r²SCAN+rVV10 gives a surface O atom (bonded to 3 Zn, and to B of the adsorbate; 0.1 Å above the adsorbate-free surface's top heavy atom) beside reacted BCl3 (split into BCl2 (on O and Zn) and Cl (on Zn)) on clean wurtzite ZnO(10-10) (adsorbed at a surface density of 0.75 × 10¹⁴ per cm²) (remark: other products may be lower) a minimum O–Zn bond length of 2.13 Å, an O-Zn bond length (max) of 2.22 Å and a d(O–B_ads) of 1.33 Å.